Calculated properties

## reaction H2* → 2 H* on Al-terminated RuAl(100) precovered with 3.7 N(CH3)2 per nm², surface cell area 1.07 nm²
rev-vdW-DF2 results
remark: the layer has a lower arrangement that the search missed; counts from the reactant's rearranged layer
H-H distance in the transition state (breaking bond): 1.06 Å
magnitude of the transition state's imaginary frequency (rigid slab): 1189 cm-1
net Bader charge on the adsorbate in the transition state: -0.55 e
zero-point correction to the forward barrier: -0.01 eV

## surface step H₂* + O* → OH* + H* over Si-terminated Mo₅Si₃(110)
rev-vdW-DF2 results
remark: DFT didn't follow the whole path
H-H distance in the transition state (breaking bond): 1.13 Å
H-O distance in the transition state (forming bond): 1.17 Å
magnitude of the transition state's imaginary frequency (rigid slab): 992 cm-1
net Bader charge on the adsorbate in the transition state: -1.22 e
zero-point correction to the forward barrier: 0.05 eV

## H₂* → 2 H* on aluminum/nickel-terminated NiAl(110) precovered with 8.5 CH₃* per square nanometre, surface cell area 0.94 nm²
rev-vdW-DF2 results
remark: DFT didn't follow the whole path
H-H distance in the transition state (breaking bond): 0.78 Å
magnitude of the transition state's imaginary frequency (rigid slab): 361 cm-1
net Bader charge on the adsorbate in the transition state: -0.03 e
zero-point correction to the forward barrier: 0.06 eV